Computed values

At the PBE+D3(BJ) level, TiSTe (space group #156) shows a mass density of 5.255 g/cm3, a mean NN distance of 2.568 Å, a cell length a of 3.452 Å, a c lattice constant of 25.42 Å and a mean bond length between the Ti site and its 6 nearest neighbours of 2.604 Å. At the DFT-PBE level, BaCd2CSe (space group P3m1) (remark: doubtful) shows an arithmetic mean of the Voigt and Reuss shear moduli of 26.19 GPa, a Young's modulus E in the Hill approximation of 66.75 GPa, an elastic stiffness constant C11 of 79.25 GPa, an elastic stiffness constant C12 of 35.04 GPa, an elastic stiffness constant C13 of 31.71 GPa and an elastic stiffness constant C33 of 88.35 GPa. According to DFT (r2SCAN), CsCrAs₂O₇ (space group #2) has a net magnetic moment μ of 0.3 Bohr magnetons per atom. According to DFT-PBEsol, BeS₂ (space group #66) ((001) biaxial strain, ε = +3%) has a me* of 0.32 m_e.